In₄Au in Ccce by r2SCAN => d_NN(Au–In) 2.85 Å
Ti2MnPt9 in P4/mmm by r2SCAN => d_NN(Ti–Pt) 2.70 Å, shortest Pt–Pt bond length 2.75 Å, d_NN(Mn–Pt) 2.77 Å